When a rhodium interstitial in monoclinic hafnium(IV) oxide (#14) (net spin 0 μB at charge +1 and 1 μB at charge 0) is calculated with DD-r2SCAN (remark: one charge is never the lowest (negative U); such barriers missed their lab check, and real ones can be far lower), the electron capture barrier from Marcus theory (initial charge state +1) is 0.00 eV.
When Se on Si's site next to Se on Si's site in diamond cubic Si (Fd-3m) (net spin 1 μB at charge +1 and 0 μB at charge 0) is calculated with r²SCAN (remark: depends on the cell's size; such barriers missed their lab check, and real ones can be far lower), the electron capture barrier from Marcus theory (initial charge state +1) is 0.22 eV.
We ran HISS on an oxygen interstitial in wurtzite gallium mononitride (#186) (net spin 1 μB at charge +1 and 0 μB at charge 0) (remark: the same atoms are lower as another defect; such barriers missed their lab check, and real ones can be far lower) and found that its Marcus hole-capture barrier, q = 0 is 0.03 eV.
When substitutional antimony on the nitrogen site in β-trisilicon tetranitride (on the N site with 3 Si neighbours at a mean 1.74 Å, net spin 0 μB at charge 0 and 1 μB at charge -1) is calculated with HISS (remark: it has rearranged away from the named sites; one charge is never the lowest (negative U); the carrier changes its orbital on the way; such barriers missed their lab check, and real ones can be far lower), the electron capture barrier from Marcus theory (initial charge state 0) is 0.03 eV.
We ran DD-r2SCAN on the gallium vacancy in β-gallium sesquioxide (on the Ga site with 4 O neighbours at a mean 1.84 Å, net spin 3 μB at charge +2 and 2 μB at charge +1) (remark: the same atoms are lower as another defect; the spin is unsure; such barriers missed their lab check, and real ones can be far lower) and found that its electron capture barrier from Marcus theory (initial charge state +2) is 1.63 eV.
When a vacancy–aluminum defect pair ($\mathrm{V_{O}}$–$\mathrm{Al_{Zn}}$) in indium gallium zinc oxide (#10) (with its cations ordered, on the O site with 3 In + 1 Zn neighbours at a mean 2.12 Å, net spin 1 μB at charge +2 and 0 μB at charge +1, in a metastable form at charge +1) is calculated with DD-r2SCAN (remark: one charge is never the lowest (negative U); the pair isn't bound at some charges; such barriers missed their lab check, and real ones can be far lower), the electron capture barrier from Marcus theory (initial charge state +2) is 0.00 eV, the classical hole trapping barrier from configuration-coordinate potential energy curves, defect charge +1 before capture is 1.15 eV and the Marcus hole-capture barrier, q = +1 is 1.37 eV.
We ran r²SCAN on substitutional chromium on the silicon site in 4H-carborundum (on the quasi-cubic site of Si, net spin 2 μB at charge 0 and 3 μB at charge -1) (remark: such barriers missed their lab check, and real ones can be far lower) and found that its electron capture barrier from Marcus theory (initial charge state 0) is 0.00 eV.
We ran r²SCAN on a vacancy–vacancy defect pair ($\mathrm{V_{Si}}$–$\mathrm{V_{O}}$) in alpha-quartz silicon(IV) oxide (#154) (net spin 0 μB at charge +2 and 1 μB at charge +1, in a metastable form at charge +1) (remark: one charge is never the lowest (negative U); an unsure charge correction; the carrier changes its orbital on the way; such barriers missed their lab check, and real ones can be far lower) and found that its electron capture barrier from Marcus theory (initial charge state +2) is 0.38 eV, its classical hole trapping barrier from configuration-coordinate potential energy curves, defect charge +1 before capture is 0.14 eV and its Marcus hole-capture barrier, q = +1 is 0.02 eV.
We ran HSE06 on a vacancy of In in bixbyite In2O3 (Ia-3) (on the In site with 6 O neighbours at a mean 2.18 Å, net spin 1 μB at charge -2 and 0 μB at charge -3, in a metastable form at charge -2) (remark: one charge is never the lowest (negative U); the carrier changes its orbital on the way; the host also self-traps holes; such barriers missed their lab check, and real ones can be far lower) and found that its Marcus hole-capture barrier, q = -3 is 0.13 eV.
When substitutional iron on the aluminum site in α-aluminum(III) oxide (net spin 4 μB at charge +1 and 5 μB at charge 0, in a metastable form at charge +1) is calculated with HSE06 (remark: the carrier changes its orbital on the way; such barriers missed their lab check, and real ones can be far lower), the Marcus hole-capture barrier, q = 0 is 0.01 eV.
When a substitutional fluorine atom in carbon (#227) (net spin 2 μB at charge -1 and 1 μB at charge -2) is calculated with DD-r2SCAN (remark: such barriers missed their lab check, and real ones can be far lower), the electron capture barrier from Marcus theory (initial charge state -1) is 0.04 eV.
We ran HISS on a vacancy of N in wurtzite AlN (P63mc) (net spin 0 μB at charge +1 and 1 μB at charge 0) (remark: such barriers missed their lab check, and real ones can be far lower) and found that its electron capture barrier from Marcus theory (initial charge state +1) is 0.14 eV.
When substitutional tungsten on the hafnium site in hafnium zirconate (#7) (net spin 3 μB at charge -1 and 2 μB at charge -2) is calculated with r²SCAN (remark: one charge is never the lowest (negative U); the host also self-traps holes; from an extrapolated curve; such barriers missed their lab check, and real ones can be far lower), the Marcus hole-capture barrier, q = -2 is 2.13 eV.